monolayer MoS2, after adsorbing 2.9 O per nm², 1.40 nm² cell
functional: RPBE//r²SCAN+rVV10
remark: this coverage is unstable against its neighbours, or a lower structure was missed
shift of the vacuum level from the unmodified surface (against the potential deep in the slab): 1.00 eV